crystal & symmetry & system & method & DOS within ~0.2 eV of E$_{F}$ [states/eV per atom] \\
\hline
Y3CoTe & P21/m & (010) surface, 3.9 Å film & DFT (r2SCAN) & 0.866 \\